Computed values

Na2BaCaTa4O12 in Immm; r2SCAN; r2SCAN square-wire resistivity ρ (w = 8 nm, T = 300 K) 33.9 uOhm cm
lead monotelluride in P6_3/mmc; r2SCAN; modulus of rigidity (G) 24 GPa; Young's modulus 60 GPa [expt.: PbTe (Fm-3m): shear modulus 21.1 GPa (300 K, from measured sound speeds, ultrasonic pulse-echo); PbTe (rock salt, Fm-3m): Young's modulus 54.1 GPa (ultrasonic sound velocity)]
CsKIn2Sb8 in Pmn2_1; phonons at Γ and the response to a field (r2SCAN+rVV10); static permittivity entered in the AMSET transport calculation 12.8; effective polar optical phonon energy ħω_po 13 meV
Gd2O3 in P-1; r2SCAN; bulk modulus 142 GPa [expt.: Gd2O3 (C-type cubic, Ia-3): bulk modulus 118 GPa (Birch-Murnaghan fit with B0' = 13.9, high-pressure XRD)]
TlCuZrS3 in Cmcm; HSE06; calculated minimum vertical gap between the valence and conduction bands 1.57 eV
ReSeS in P-1, temperature: 300; HSE06+D3; largest principal value of the lattice thermal conductivity tensor at 300 K (HSE06, phonon BTE) 52.77 W m⁻¹ K⁻¹; isotropic average of κ_l at 300 K in the absence of isotopic disorder (HSE06 Boltzmann transport calculation) 33.06 W m⁻¹ K⁻¹; Γ_4ph/Γ_total of heat-carrying modes (300 K, BTE, HSE06) 1.0 %; Λ at κ_cum/κ_L = 0.5 (HSE06 phonon BTE, 300 K) 170.5 nm; HSE06 lattice thermal conductivity in the a direction at 300 K from the phonon BTE 51.69 W m⁻¹ K⁻¹; κ_L along b at 300 K (BTE, HSE06) 41.88 W m⁻¹ K⁻¹
LaTiSbO6 in P312; r2SCAN+U; average volume per atom 13.7 Å³ per atom
Si6Sb3As in R3m; HSE06+D3; magnetic moment per atom 0.00 μ_B/atom
BaCa2LaIr in P4/mmm; r2SCAN, from the optical spectrum; conduction-electron plasma energy 2.56 eV
GaGe2Si4As in R3m, temperature: 300; HSE06; lattice thermal conductivity along the c axis at 300 K (BTE, HSE06) 36.12 W m⁻¹ K⁻¹
BiMnGeO5 in Pbam; r2SCAN+U; highest magnetic moment on any atom 3.31 Bohr magnetons; μ_0M_s 0.00 T; energy of the lowest non-ferromagnetic order relative to the ferromagnetic state -49.3 meV per magnetic atom
beryllium diphosphide in C2/c; r2SCAN; ion-clamped dielectric constant (r²SCAN) 9.05
CdZn2Ge3As2P4 in Fdd2; a photodiode's simulation (drift-diffusion, with HSE06's gap and AMSET on r2SCAN's bands); photodiode cut-off frequency 32.97 GHz; product of 3 dB bandwidth and QE 32.42 GHz; saturation current density J_sat 4844.4 A/cm²; quantum efficiency under 670 nm illumination 98 %
La2Bi2O7 in Fd-3m; r2SCAN; formation energy from the elements -2.30 eV per atom
ZnCo2O4 in Fd-3m, temperature: 300, grain: 1000; r2SCAN; lattice contribution to the c-axis thermal conductivity at 300 K from Boltzmann transport theory at the r2SCAN level 57.82 W m⁻¹ K⁻¹
ScTi6B4N5 in R3m; anisotropic Eliashberg theory in r2SCAN; Tc within anisotropic Migdal-Eliashberg theory at the r2SCAN level 3.3 K